Simulation summary

- one Ru atom on free-standing monolayer 1H-MoS2 with one S vacancy in the top face, under 4% biaxial tensile strain: r2SCAN+rVV10 (remark: not checked against measurements; from below, a trap on the path costs more to leave) penetration barrier from above, relative to the landing site 2.41 eV, Ea for penetration of the sheet from below, from the landing site 0.67 eV
- interstitial H in amorphous In-Ga-Zn oxide (In:Ga:Zn = 1:3:2), charge -1, with H bonded to Ga at 1.65 Å, Zn at 2.05 Å, and 2.65 Å from the nearest O: r2SCAN (remark: a learned potential made the glass; this method's wavenumbers just missed their lab check) highest H vibrational frequency in the harmonic approximation 1551 1/cm, QTAIM charge of H -0.48 e
- gaseous GeMe2(OMe)⁺, singlet, cation of: methoxodimethylgermanium: ωB97X-D3(BJ) Ge Hirshfeld charge 0.76 e, charge per CH3 ligand (Hirshfeld) 0.11 e, q_Hirshfeld(OMe) 0.00 e
- a-TiO2 (4.1 OH/nm²), reaction [C6H6N]* + MoO2Cl2 → Cl* + [C6H6N]MoO2Cl at a full inhibitor layer of aniline (bound by aniline + OH* → C6H6N* + H2O; 2.7 per nm²), less one molecule per cell,, 1.46 nm² periodic slab, gas held at 10 Pa: transition-state theory on HSE06-D3(BJ)//r2SCAN+rVV10 (remark: not checked against measurements; a higher saddle may lie on the way; an unconfirmed saddle; one patch of a glass that a learned potential made; the separated products may be too high; with estimated vibrations) log10 of the net turnover frequency in s⁻¹ at 250 °C, neglecting competing reactions 4.2, log10 of the net turnover frequency in s⁻¹ at 400 °C, neglecting competing reactions 4.2, log10 of the net turnover frequency in s⁻¹ at 550 °C, neglecting competing reactions 4.1
- gaseous ZrOF⁺, singlet, cation of: fluorooxozirconium: ωB97X-D3(BJ) zero-point energy 0.128 eV
- In-Ga-Zn oxide (amorphous, 2:2:1 metal atomic ratio), Ga atom (bonded to 5 O; 3.93 Å from the defect) at interstitial H (charge -1; as H on metal; nearest metals Zn at 1.6 Å, In at 1.9 Å, In at 3.0 Å, Zn at 3.3 Å and Zn at 3.3 Å): HSE06 on r2SCAN geometries (remark: such values missed their lab check; a learned potential made the glass; usually not the lowest form at this charge; includes a lasting rearrangement of the glass) nuclear quadrupole coupling constant C_Q of ⁷¹Ga -5.4 MHz
- gaseous NHF⁻, triplet, in loosely held pieces, anion of: fluorohydridonitrogen: ωB97X-D3(BJ) N Hirshfeld charge -0.33 e, H Hirshfeld charge 0.03 e, F Hirshfeld charge -0.70 e, spin population (Hirshfeld) of the nitrogen atom 1.90, spin population (Hirshfeld) of the hydrogen atom 0.09, spin population (Hirshfeld) of the fluorine atom 0.01
- the reaction SiI3N(CH3)2* → SiI2N(CH3)2* + I* on Si-terminated C49-TiSi2(021) (axes a < c < b): harmonic transition-state theory on optB88-vdW//rev-vdW-DF2 (remark: the same calculation in rev-vdW-DF2 missed its lab check on barriers) log10 of the forward rate constant in s⁻¹ at 200 °C 10.6, log10 of the forward rate constant in s⁻¹ at 300 °C 11.1, log10 of the forward rate constant in s⁻¹ at 400 °C 11.5, log₁₀(k_−1/s⁻¹), reverse step, per site with θ = 1 for each reacting adsorbate, T = 300 °C -1.0, log10 of the reaction probability per gas-surface collision at 300 °C -0.1